HCO* → CO* + H* on Mo(321) / optB88-vdW//rev-vdW-DF2 (remark: the same calculation in rev-vdW-DF2 missed its lab check) / activation barrier from the adsorbed reactant: 0.64 eV
surface decomposition of NbBr2* to NbBr* + Br* on the Si termination of NbSi2(10-12) / r2SCAN+rVV10//rev-vdW-DF2 (remark: the same calculation in rev-vdW-DF2 missed its lab check; the surface itself rearranges) / activation barrier from the adsorbed reactant: 0.32 eV
CH2C(O)CHC(O)O* → CH2C(CH)O* + CO2* on Cu(111) / optB88-vdW//rev-vdW-DF2 (remark: the same calculation in rev-vdW-DF2 missed its lab check) / activation barrier from the adsorbed reactant: 1.06 eV
CHCHCHC* → CCHCHC* + H* on the Si-terminated C54-TiSi2(111) surface / rev-vdW-DF2 (remark: this method missed its lab check; the surface itself rearranges) / activation barrier from the adsorbed reactant: 1.12 eV
elementary step Al(C2H5)I* → AlI* + C2H5* on Al3Sc(111) with mixed Al/Sc termination / r2SCAN+rVV10//rev-vdW-DF2 (remark: the same calculation in rev-vdW-DF2 missed its lab check) / activation barrier from the adsorbed reactant: 1.10 eV
Ru(PF2)2(PF3)* → Ru(PF2)2* + PF3* on Ru(0001) / rev-vdW-DF2 (remark: this method missed its lab check; a ligand is bound by another atom than usual) / activation barrier from the adsorbed reactant: 0.45 eV
elementary step Al(CH3)2* → Al(CH3)* + CH3* on IrAl(110) with mixed Al/Ir termination / RPBE//rev-vdW-DF2 / activation barrier from the adsorbed reactant: 0.29 eV
NHNH* → NHN* + H* on Ir(211) / RPBE//rev-vdW-DF2 / activation barrier from the adsorbed reactant: 1.30 eV / energy of the transition state relative to the gas-phase reactant: -1.02 eV
dissociation of adsorbed H2 into 2 H adatoms on Rh(111) with PF3 preadsorbed at 3.0 nm⁻², A = 1.01 nm² / RPBE//rev-vdW-DF2 (remark: it may split as it lands) / activation barrier from the adsorbed reactant: 0.02 eV
elementary step Rh(CH2CHCH2)(CO)* → Rh(CH2CHCH2)* + CO* on RhAl(110) with mixed Al/Rh termination / rev-vdW-DF2 (remark: this method missed its lab check) / activation barrier from the adsorbed reactant: 0.70 eV
the reaction CH3Cl* → CH3* + Cl* on Si-terminated Mo3Si(110) / rev-vdW-DF2 (remark: this method missed its lab check) / activation barrier from the adsorbed reactant: 0.93 eV / energy of the transition state relative to the gas-phase reactant: 0.41 eV
reaction Ru(tmm)* → Ru* + tmm* on Ru/Si-terminated CsCl-type RuSi(110), tmm: trimethylenemethane / optB88-vdW//rev-vdW-DF2 (remark: the same calculation in rev-vdW-DF2 missed its lab check) / activation barrier from the adsorbed reactant: 1.75 eV
HCO* → CO* + H* step on the Si-terminated IrSi(011) slab (axes b < a < c) / rev-vdW-DF2 (remark: this method missed its lab check) / activation barrier from the adsorbed reactant: 0.98 eV
the reaction Ti(cyclo[CCHCHCHCHCH])* → Ti* + cyclo[CCHCHCHCHCH]* on Si-terminated TiSi(210) (axes b < c < a) / r2SCAN+rVV10//rev-vdW-DF2 (remark: the same calculation in rev-vdW-DF2 missed its lab check) / activation barrier from the adsorbed reactant: 2.15 eV
the reaction SiH2CH3* → CH3* + SiH2* on Co/Si-terminated CoSi(100) / optB88-vdW//rev-vdW-DF2 (remark: the same calculation in rev-vdW-DF2 missed its lab check) / activation barrier from the adsorbed reactant: 0.93 eV
elementary step Mo(HCl)(NH)Cl4* → Mo(NH)Cl4* + HCl* on the Mo/N termination of β-Mo2N(001) / r2SCAN+rVV10//rev-vdW-DF2 (remark: the same calculation in rev-vdW-DF2 missed its lab check; may include the slab's own magnetism) / activation barrier from the adsorbed reactant: 0.87 eV